First-principles data

formula & symmetry & case & theory & remark & formation energy [eV] \\
\hline
InGaSTe & Pm & neutral Ga-on-In antisite (next to 1 In and 3 S), 32-atom cell, from the pure elements & r2SCAN meta-GGA & doubtful: it includes the strain energy of another functional's geometry & 0.02 \\
ordered PtS$_{0.8}$Se$_{1.2}$ & P$\bar{3}$m1 & point defect V$_\text{Pt}$ (q = 0) (site 3 of 3), 60-atom supercell, referenced to the pure elements & PET-MAD-S 1.6 (machine-learned potential) & doubtful: it includes the strain energy of another functional's geometry & 4.57 \\
Ta4Cr2C3 & P3m1 & neutral Cr vacancy (site 1 of 2), 36-atom cell, from the pure elements & PET-OMat-S (machine-learned potential) & - & 3.00 \\
BaZn2Ga6 & P4/mmm & neutral H interstitial, 36-atom cell, from the pure elements & HSE06 hybrid DFT & doubtful: it includes the strain energy of another functional's geometry & 0.68 \\